DFT results

According to r²SCAN+U, MgCo2O3 (P4/mmm) has a theoretical least direct gap of 2.95 eV. At the PBEsol+DMFT at 600 K with a fixed double counting, paramagnetic level, MgCo$_{4}$NiSi$_{2}$ (P4/mmm, no. 123) (double counting: fixed, bands: pbesol, kelvin: 600) shows a paramagnet's gap by DMFT of 0.0 eV, a mass enhancement by DMFT of 1.65, an electronic heat capacity coefficient γ by DMFT, per formula unit of 39.7 mJ/(mol K²), a paramagnet's largest lasting local moment along one axis by DMFT of 0.24 μB and a largest instantaneous local moment along one axis by DMFT of 1.36 μB. According to DFT (r2SCAN), Cs$_{2}$ZnSn (Cmcm, no. 63) has a shear modulus of 4 GPa and a Young's modulus of 11 GPa. According to BEEF-vdW, BeGeW$_{2}$Te$_{6}$ (P$\bar{1}$, no. 2) (compare: mixture) has a formation energy in BEEF-vdW of -0.093 eV per atom, a spread of the formation energy over BEEF-vdW's ensemble of 0.096 eV per atom, a spread of the energy above the mixture of its competing phases of 7 meV per atom and a share of the ensemble in which it lies below the mixture of its competing phases of 0.00 %. At the r²SCAN+U level, CrVO$_{4}$ (P2/c, no. 13) shows a theoretical least direct gap of 1.19 eV. At the DFT (r2SCAN) level, Ni$_{9}$Pt (P4/mmm, no. 123) shows a volume of 11.1 Å³ per atom. According to DFT (r2SCAN), MoCu$_{6}$ (P$\bar{1}$, no. 2) has a density of 9.30 g/cm³, an energy above competing phases of 38 meV/atom, a cohesive energy of 4.10 eV/atom and a states at Fermi level of 0.33 per eV per atom. According to DFT (r2SCAN), NaSrGeNbO6 (R3) has a net moment of 0.00 μB per atom. According to DFT (r2SCAN), Sr$_{3}$Sc$_{3}$Sb$_{4}$ (P2/m, no. 10) has a net moment of 0.03 μB per atom. According to r²SCAN+rVV10, Ga$_{2}$AlSbTe$_{6}$ (C2/m, no. 12) has a density of 5.31 g/cm³, an energy above competing phases of 55 meV/atom and a cohesive energy of 3.06 eV/atom. At the r²SCAN+U level, CoIrO$_{3}$ (P$\bar{4}$2$_{1}$m, no. 113) shows a net moment of 0.00 μB per atom. At the DFT (r2SCAN) level, KCd2MnO4(OH)4 (P-1) shows a density of 3.63 g/cm³ and a cohesive energy of 3.68 eV/atom. At the DFT (r2SCAN) level, MnInAl2 (P4/nmm) shows a volume of 17.5 Å³ per atom. At the DFT (r2SCAN) level, a (110)-oriented HfSb surface (P2$_{1}$3, no. 198) shows a surface energy of 1.21 J/m². At the r²SCAN+rVV10 level, Co$_{2}$FeRuS$_{5}$ (I$\bar{4}$, no. 82) shows a largest atomic moment of 3.15 μB, a magnetisation of 0.00 T, a size of the spin polarisation at Fermi level of 69 % and a lead of parallel spins over the best other order of -95 meV per magnetic atom. According to DFT (r2SCAN), MgCuAl$_{4}$ (Cmcm, no. 63) has a theoretical band gap of 0.00 eV. At the DFT (r2SCAN) level, MnRu3 (Pmmn) shows a shear modulus of 137 GPa and a Young's modulus of 345 GPa. At the r²SCAN+U level, LiCuMg$_{5}$NiO$_{8}$ (Immm, no. 71) shows a shear modulus of 120 GPa and a Young's modulus of 290 GPa. According to DFT (LDA), Th$_{3}$SeS$_{2}$ (P$\bar{3}$m1, no. 164) has a net moment of 0.00 μB per atom. At the r²SCAN+rVV10 level, Ni$_{4}$RuTa$_{3}$Te$_{4}$ (P2/m, no. 10) shows a volume of 19.1 Å³ per atom. According to DFT (r2SCAN), YZrIrO$_{6}$ (P$\bar{1}$, no. 2) (remark: the magnetic order is undecided) has a net moment of 0.01 μB per atom. According to r²SCAN+rVV10, CoC (P$\bar{3}$m1, no. 164) has an energy of formation of 0.03 eV per atom. At the DFT (r2SCAN) level, CrNi2Ga2 (Cmcm) shows a net moment of 0.00 μB per atom. At the DFT (r2SCAN) level, Nb$_{5}$Co$_{3}$ (Im$\bar{3}$m, no. 229) shows an energy of formation of -0.06 eV per atom. At the DFT (r2SCAN) level, Pt2Au2IrO5 (P2/m) shows a density of 13.89 g/cm³, an energy above competing phases of 103 meV/atom, a cohesive energy of 4.43 eV/atom and a states at Fermi level of 0.33 per eV per atom. According to r²SCAN+rVV10, LaRuF$_{7}$ (P2$_{1}$/c, no. 14) has an energy of formation of -3.10 eV per atom. According to DFT (r2SCAN), the (112) surface of Fe6AlSi (P4/mmm) has a work function of 4.72 eV. According to DFT (r2SCAN), Mn2Co4SiP (P4/mmm) has a largest atomic moment of 3.23 μB, a magnetisation of 1.47 T, a size of the spin polarisation at Fermi level of 100 % and a lead of parallel spins over the best other order of 216 meV per magnetic atom. According to DFT (r2SCAN), Mo$_{3}$Mn$_{8}$In (P$\bar{4}$m2, no. 115) has a bulk modulus of 104 GPa. According to hybrid DFT (HSE06), KCrSe$_{2}$ (R$\bar{3}$m, no. 166) has a theoretical band gap of 1.63 eV. According to DFT (r2SCAN), a (0001)-oriented Ta$_{2}$Co$_{3}$Ni surface (R$\bar{3}$m, no. 166) has a surface energy of 2.83 J/m². At the r²SCAN+U level, CoSnO4 (Pbcn) shows a net moment of 0.00 μB per atom.